Simulation summary

Calculations on Ag6YCa (Pm-3, #200) with DFT-r2SCAN yield a R at λ = 450 nm of 53 %, a R at λ = 550 nm of 65 %, a R at λ = 633 nm of 63 % and a R at λ = 650 nm of 62 %.